* a shorted capacitor of wurtzite Al0.67Sc0.33N (0001) between Mo(110) electrodes, 8 cation planes thick, ordered alloy with zigzag chains of the rarer cation, bcc Mo strained to fit the film, single domain, with 1/3 O added for each outermost cation at its top interface, polarized toward the top interface: RPBE on r2SCAN+rVV10 geometries (remark: not checked against measurements; an interface reacted; includes any change in the interface's reconstruction) energy change from the stoichiometric interface (relative to O2 at 0 K, uncorrected) -3.81 eV per O added
* ferroelectric orthorhombic (Pca2_1) Hf0.5Zr0.5O2(001) sandwiched between short-circuited Si-terminated CoSi2(001) electrodes, 8 cation planes thick, ordered alloy, fluorite-type CoSi2 strained to fit the film, abrupt single-domain model, polarization counted from cubic fluorite, with 1 O added for each outermost cation at its top interface, polarized away from the top interface: PBEsol on r2SCAN+rVV10 geometries (remark: not checked against measurements; the electrode is strained by up to 5.1%; includes any change in the interface's reconstruction) energy change from the stoichiometric interface (relative to O2 at 0 K, uncorrected) -4.16 eV per O added